With PBEsol, we obtain for cubic BaTiO$_3$ in No. 221 a computed E$_g$ of 1.7 eV. Experimentally, it has a band gap of 3.41 eV (thermal gap from high-temperature equilibrium conductivity (above 600 C), conductivity minimum vs PO2).